When V2MoO6 [#162] (fixed Ta2MoO6 cell) is calculated with revTPSS (remark: doubtful: the average over energy may be far from the value at the Fermi level itself, and can even change the other way), the electronic density of states near the Fermi level (within about 0.2 eV) is 0.375 states/eV per atom.